Within r2SCAN+rVV10, a free-standing (101) slab of polar orthorhombic (Pca21) Hf0.5Zr0.5O2 with 4 cation layers (polar axis: c, ordering: alternate Hf/Zr planes, supercell: 1×2, O²⁻ transferred from negative to positive face: 1 per 74 Å²) (remark: not checked against measurements; it may have no barrier to the lower form; only metastable) is found to have a polar displacement in the film's middle as a share of the bulk's (along the bulk's direction) of 125 % and a polar displacement of the cations relative to the anions in the film's middle (toward the positive face) of 0.281 Å.